| Compound | Space group | Case | Theory | Remark | Result |
|---|---|---|---|---|---|
| rutile GeO₂ | - | (Ga_Ge + Si_Ge) complex, lowest-energy structure taken separately for each charge | hybrid DFT (HSE06) | the supercell may bias an open shell's anisotropy; not checked against measurements | thermodynamic transition level ε(+1/0) relative to the valence band maximum at a hydrostatic volumetric strain of -1.5% 0.000 eV; thermodynamic transition level ε(+1/0) relative to the valence band maximum at a hydrostatic volumetric strain of +1.5% 0.070 eV; (+1/0) charge transition level above the VBM at +2% biaxial strain in the (001) plane 0.102 eV; thermodynamic transition level ε(+1/0) relative to the valence band maximum, uniaxial stress along [100] giving -1% strain 0.034 eV; thermodynamic transition level ε(+1/0) relative to the valence band maximum, uniaxial stress along [100] giving +1% strain 0.049 eV |
| beta-Si₃N₄ | - | Fe_Si, lowest-energy structure taken separately for each charge | hybrid DFT (HSE06) | the spin is unsure; the supercell may bias an open shell's anisotropy; not checked against measurements | thermodynamic transition level ε(0/-1) relative to the valence band maximum at a hydrostatic volumetric strain of -1.5% 0.755 eV; thermodynamic transition level ε(0/-1) relative to the valence band maximum at a hydrostatic volumetric strain of +1.5% 0.741 eV; (0/-1) charge transition level above the VBM at -2% biaxial strain in the (001) plane 0.658 eV; (0/-1) charge transition level above the VBM at +2% biaxial strain in the (001) plane 0.863 eV; ε(0/-1) − E_VBM for the lowest-energy orientation under [100] uniaxial stress at -1% strain 0.736 eV; ε(0/-1) − E_VBM for the lowest-energy orientation under [100] uniaxial stress at +1% strain 0.768 eV |
| rhombohedral LaAlO3 | R-3c | vanadium (V, which isn't a vacancy) on Al's site, in its lowest form at each charge | hybrid DFT (HSE06) | rough, as the host's stress is far from linear; the supercell may bias an open shell's anisotropy; a doubtful electronic state; not checked against measurements | thermodynamic transition level ε(+1/0) relative to the valence band maximum at a hydrostatic volumetric strain of -1.5% 2.796 eV; thermodynamic transition level ε(+1/0) relative to the valence band maximum at a hydrostatic volumetric strain of +1.5% 2.684 eV; (+1/0) charge transition level above the VBM at +2% biaxial strain in the (001) plane 2.508 eV; ε(+1/0) − E_VBM for the lowest-energy orientation under [100] uniaxial stress at -1% strain 2.675 eV; ε(+1/0) − E_VBM for the lowest-energy orientation under [100] uniaxial stress at +1% strain 2.693 eV |
| zinc blende GaAs | F4̄3m, No. 216 | Pt_Ga, lowest-energy structure taken separately for each charge | hybrid DFT (HSE06) | the spin is unsure | thermodynamic transition level ε(+1/0) relative to the valence band maximum at a hydrostatic volumetric strain of -1.5% 0.204 eV; thermodynamic transition level ε(+1/0) relative to the valence band maximum at a hydrostatic volumetric strain of +1.5% 0.193 eV; thermodynamic transition level +1/0 above the valence band edge for -2% biaxial strain on (001), in the most stable defect orientation 0.395 eV; thermodynamic transition level +1/0 above the valence band edge for +2% biaxial strain on (001), in the most stable defect orientation 0.173 eV; ε(+1/0) − E_VBM for the lowest-energy orientation under [110] uniaxial stress at -1% strain 0.204 eV |
| 2H-AlN | - | (Si_Al + Ti_Al) complex, lowest-energy structure taken separately for each charge | hybrid DFT (HSE06) | not checked against measurements | thermodynamic transition level ε(0/-1) relative to the valence band maximum at a hydrostatic volumetric strain of -1.5% 5.555 eV; thermodynamic transition level ε(0/-1) relative to the valence band maximum at a hydrostatic volumetric strain of +1.5% 5.474 eV; (0/-1) charge transition level above the VBM at -2% biaxial strain in the (001) plane 5.723 eV; ε(0/-1) − E_VBM for the lowest-energy orientation under [100] uniaxial stress at -1% strain 5.556 eV; ε(0/-1) − E_VBM for the lowest-energy orientation under [100] uniaxial stress at +1% strain 5.476 eV |